Q: What does PET-OMat-S (machine-learned potential) give for the point defect v_{Ti}⁰ (site 1 of 3) in Ti₈Si₇Ge (C2/m) (32-atom supercell, elemental reference states)?
A: The formation enthalpy is 1.62 eV.